Calculated properties

| Crystal | Symmetry | System | Theory | Remark | Result | lab value |
|---|---|---|---|---|---|---|
| PdPt₅Ge₃ | Amm2 | - | DFT-LDA | - | formation energy from the elements -0.40 eV atom⁻¹ | - |
| HfSeTe | P3m1 | free-standing 2D crystal, 1-layer slab | PW91 | doubtful: it includes the strain energy of another functional's geometry | formation energy from the elements -1.09 eV atom⁻¹ | - |
| TlBiCl₄ | Cmmm | (0 1 0)-oriented surface, 15.2 Å thick film | DFT-LDA | doubtful: it includes the strain energy of another functional's geometry | γ_surf 0.10 J/m² | - |
| SnGeSi₂O₈ | Pmmm | - | r²SCAN | - | V/N 9.3 Å³ per atom | - |
| Ag | Fm-3m | (001) surface, 8.3 Å film | DFT-LDA | - | work function 4.58 eV | work function 4.64 eV (fcc, single crystal, (001) face) |
| In₂Ga₈As₅Sb₅ | P1 | neutral arsenic vacancy defect (site 5 of 5), 40-atom simulation cell, with respect to the elemental phases | SevenNet-l3i5 (machine-learned potential) | - | ΔEf 1.74 eV | - |
| Nb₂Mn | P3̄m1 | (0001)-oriented surface, 14.2 Å thick film | GGA-PBE | doubtful | DOS near EF (about ±0.2 eV) 0.940 states/eV per atom | - |
| Ti₃Co₂PdGe₃ | Amm2 | - | GGA-PBE | - | DOS near EF (about ±0.4 eV) 0.780 states/eV per atom; DOS spin polarization near EF -0.95 %; maximum spin magnetic moment on a single atom 0.403 μB | - |